{"compound": "orthorhombic BiAgK2", "space_group": "Cmcm, No. 63", "system": "neutral silver vacancy defect, 32-atom simulation cell", "method": "PBE", "calculated largest spacing between adjacent energy levels near the Fermi level [eV]": 0.288, "calculated ε(lowest unoccupied) − ε(highest occupied) [eV]": 0.000}
{"compound": "Ge3Si12P", "space_group": "P1", "system": "middle pair", "method": "r2SCAN", "calculated largest spacing between adjacent energy levels near the Fermi level [eV]": 0.266, "calculated ε(lowest unoccupied) − ε(highest occupied) [eV]": 0.000}